Computed values

Formula; Symmetry; Case; Functional; Remark; Result
wurtzite GaN; P63mc; Ca on Ga's site next to In on Ga's site, charge 0, spin 1/2, about C1 symmetry; PBEsol on HSE06 geometries; -; "net unpaired spin on all calcium atoms combined 0.03 electrons; net unpaired spin on all gallium atoms combined 0.00 electrons; net unpaired spin on all indium atoms combined 0.00 electrons; net unpaired spin on all nitrogen atoms combined 0.97 electrons"
C-type yttria; -; substitutional Ge on the Y site complexed with substitutional Ca on the Y site, charge +1, spin 1/2, on the Y site with 6 O at a mean 2.28 Å and the Y site with 6 O at a mean 2.28 Å, about C1 symmetry; PBEsol on HSE06 geometries; -; "net unpaired spin on all calcium atoms combined 0.00 electrons; net unpaired spin on all germanium atoms combined 0.00 electrons; net unpaired spin on all oxygen atoms combined 1.03 electrons; net unpaired spin on all yttrium atoms combined -0.02 electrons"
baddeleyite-type hafnia; -; substitutional W on the Hf site complexed with substitutional Ca on the Hf site, charge -2, spin 1, about C1 symmetry; r2SCAN on HSE06 geometries; -; "net unpaired spin on all calcium atoms combined 0.00 electrons; net unpaired spin on all hafnium atoms combined 0.10 electrons; net unpaired spin on all oxygen atoms combined 0.46 electrons; net unpaired spin on all tungsten atoms combined 1.45 electrons"
beta-gallium(III) oxide; -; substitutional Zr on the Ga site complexed with substitutional Ca on the Ga site, charge +1, spin 1/2, on the Ga site with 6 O at a mean 2.00 Å and the Ga site with 6 O at a mean 2.00 Å, about C1 symmetry; HSE06; -; "net unpaired spin on all calcium atoms combined 0.00 electrons; net unpaired spin on all gallium atoms combined -0.01 electrons; net unpaired spin on all oxygen atoms combined 1.02 electrons; net unpaired spin on all zirconium atoms combined 0.00 electrons"
monoclinic zirconium dioxide; -; substitutional Si on the Zr site complexed with substitutional Ca on the Zr site, charge -1, spin 1/2, about C1 symmetry; PBEsol on HSE06 geometries; this charge is never the stable one; "net unpaired spin on all calcium atoms combined 0.01 electrons; net unpaired spin on all oxygen atoms combined 1.01 electrons; net unpaired spin on all silicon atoms combined 0.00 electrons; net unpaired spin on all zirconium atoms combined -0.01 electrons"